Computed values

Compound	Space group	System	Functional	Remark	Result
amorphous In-Ga-Zn-O (In:Ga:Zn = 2:1:3)	-	O atom (bonded to 4 Zn; 3.07 Å from the defect) at interstitial H (charge +1; as a hydroxyl; nearest metals Zn at 2.5 Å, Zn at 2.5 Å, Zn at 2.6 Å, In at 2.7 Å and In at 3.2 Å)	r²SCAN	such values missed their lab check; a learned potential made the glass; includes a lasting rearrangement of the glass	¹⁷O quadrupolar coupling constant C_Q 2.16 MHz; quadrupolar asymmetry 0.74
N2H4* dissociation to 2 NH2* on the Mo(321) surface covered with 1.2 C6H6 per nm²	-	1.67 nm² cell	r2SCAN+rVV10//rev-vdW-DF2	the same calculation in rev-vdW-DF2 missed its lab check on clean surfaces' barriers; any barrier to entering the layer is left out; no saddle was found on the path	E_max(proposed path) − E(gas-phase reactant) -1.79 eV
a-InGaO (In:Ga = 2:1)	-	O atom (neighbours In at 2.09 Å (which has 6 O), In at 2.19 Å (6 O), In at 2.20 Å (6 O), In at 2.30 Å (5 O); 2.88 Å from the defect) at an O vacancy (charge +2; the missing O was bonded to 4 In; nearest metals In at 1.8 Å, In at 2.3 Å, In at 2.5 Å, In at 2.8 Å and Ga at 3.5 Å)	r2SCAN with a full core hole	such values missed their lab check; a learned potential made the glass; includes a lasting rearrangement of the glass	O K-edge XANES onset shift (same atom, with defect minus without) 0.04 eV; E_centroid(with defect) − E_centroid(without defect) for the same atom's O K-edge absorption -0.15 eV
aniline adsorbed on bare amorphous HfO2	-	coverage 0.84 per nm², intact	RPBE-D3//r2SCAN+rVV10	not checked against measurements; one small patch, and a learned potential made the glass	adsorption energy, negative when adsorption is favourable -1.92 eV
single hafnium adatom on a bare AlN(10-10) surface	-	-	r2SCAN+rVV10	this method missed its lab check on metal adatoms; the adatom is metastable, as it's lower once it enters or rearranges the surface	adsorption energy relative to the free atom (negative = bound) -4.991 eV
SiH2Cl2* → SiH2Cl* + Cl* on Br-precovered, Si-terminated tetragonal WSi2(112) (6.4 Br/nm²)	-	1.24 nm² cell	harmonic transition-state theory on RPBE//rev-vdW-DF2	the surface itself rearranges; an adsorbed state may be short-lived; the layer has a lower arrangement that the search missed; the reactant is unbound in this method, so this means little	lg(k_fwd/s⁻¹) at 200 °C -18.9; lg(k_fwd/s⁻¹) at 300 °C -13.6; lg(k_fwd/s⁻¹) at 400 °C -9.9
amorphous In-Zn oxide (In:Zn = 1:5)	-	O atom (bonded to 1 In and 3 Zn at 1.98 to 2.15 Å), defect-free, quenched sample 3	r2SCAN with semicore states	such values missed their lab check; a learned potential made the glass	¹⁷O quadrupolar coupling constant C_Q 2.45 MHz
isolated slab with 8 metal-atom layers built from bulk ferroelectric Pca21 Hf0.5Zr0.5O2 in the (011) orientation	-	polar axis c, Hf and Zr in alternate planes, with 1 × (O replaced by NH) on each face per 37 Å² cell	LDA on r2SCAN+rVV10 geometries	not checked against measurements	bulk energy of the parent phase with respect to monoclinic P21/c bulk 43.3 meV per cation
alpha-quartz SiO2	-	osmium at the silicon position, charge -1, spin 3/2, about C2 symmetry, nucleus: Si with 4 O at 1.60 to 1.63 Å, 3.01 Å from the atom with the most spin, mean of 2 alike	PBEsol on HSE06 geometries	the isotropic part lacks core polarization	A_iso(²⁹Si) -4.76 MHz; ²⁹Si dipolar hyperfine coupling T (A∥ = a_iso + 2T) -0.78 MHz
ferroelectric o-phase (Pca21) Hf0.5Zr0.5O2 (001) layer between two grounded W (110) contacts	-	8 cation planes thick, ordered alloy, bcc W strained to fit the film, abrupt single-domain model, polarization counted from cubic fluorite, with Nb in place of the metal of the electrode's first plane at its top interface, polarized toward the top interface	r2SCAN+rVV10	the same calculation in HSE06 missed its lab check	n-type SBH (polarization away from the interface) 1.46 eV; n-type Schottky barrier with polarisation pointing towards the interface 1.20 eV; hole barrier height for polarization directed away from the interface 3.16 eV; Schottky barrier for holes ΦBp (P toward the contact) 3.42 eV
CH3NC(CH3)NCH2 adsorbed on the (010) surface of NiSi with mixed Ni/Si termination (lattice parameters b < a < c)	-	-	optB88-vdW//rev-vdW-DF2	the same calculation in rev-vdW-DF2 missed its lab check	surface binding energy of the adsorbate, Eb (negative if bound) -3.83 eV; ΔEf (vs. CH4(g), NH3(g), H2(g)) 2.19 eV
Ru	No. 194	periodically ordered alloy containing 1 Te_Ru per 16 Ru lattice sites, neutral Ru15Te cell of symmetry P-6m2, in tension along [0001], other stresses relaxed	GGA-PBEsol	-	true stress in tension at 1% strain 4.87 GPa; true stress in tension at 2.5% strain 11.6 GPa; true stress in tension at 5% strain 21.5 GPa; true stress in tension at 7.5% strain 29.3 GPa; true stress in tension at 10% strain 34.3 GPa; true stress in tension at 11.2% strain 35.5 GPa
an α-In2Se3-type monolayer of AlInSe3 (Se-Al-Se-In-Se from the bottom)	-	the polar form is the one with its fourfold metal below, in a form with sixfold metals and the middle anion centred (AbCaB), on the polar form's lattice	r2SCAN+rVV10	not checked against measurements	energy relative to the polar phase 335.28 meV per 5-atom cell
clean GaN(10-10), with one Al atom in the nearest like top site that isn't bonded to the site	-	reaction Ga(CH3)3(g) → Ga(CH3)2* + CH3* (dissociative adsorption; Ga(CH3)2 goes to the N atom and CH3 to the Ga atom) at two bonded surface atoms (bare Ga and bare N), 1.32 nm² cell	r2SCAN+rVV10	-	interatomic distance of the newly created Ga-N bond in the reaction product 1.91 Å; interatomic distance of the newly created C-Ga bond in the reaction product 1.97 Å
BP	No. 216	Sn solute atom at an B lattice site, coherent TB on (111),, a rotation twin, charge +1, relative to its site in the bulk on the polar fault's lower-energy side	r2SCAN (VASP)	not checked against measurements; uncertain by about 0.005 eV from the potential step across the fault	site energy at 1.0 Å from the fault center toward the anion face (hexagonal stacking) -0.154 eV; site energy at 1.6 Å from the fault center toward the cation face (cubic stacking) -0.064 eV; site energy at 3.6 Å from the fault center toward the anion face (cubic stacking) 0.023 eV; site energy at 4.3 Å from the fault center toward the cation face (cubic stacking) 0.048 eV; site energy at 6.9 Å from the fault center toward the cation face (cubic stacking) 0.046 eV
otherwise H-covered Si(001)-2×1	-	reaction Sb(CH3)3(g) → Sb(CH3)2* + CH3* (dissociative adsorption) at the two atoms of one dimer (bare Si and bare Si), 2.36 nm² cell	transition-state theory on HSE06-D3(BJ)//r2SCAN+rVV10	r2SCAN+rVV10 missed its lab check on barriers	log10(r/s⁻¹) per free site from the gas at 1 Torr and 600 °C 2.3; log10(r/s⁻¹) per free site from the gas at 1 Torr and 800 °C 2.2; log10(r/s⁻¹) per free site from the gas at 1 Torr and 1000 °C 2.2; log10(k/s⁻¹) from the adsorbed state at 400 °C 1.4; log10(k/s⁻¹) from the adsorbed state at 600 °C 4.0; log10(k/s⁻¹) from the adsorbed state at 800 °C 5.6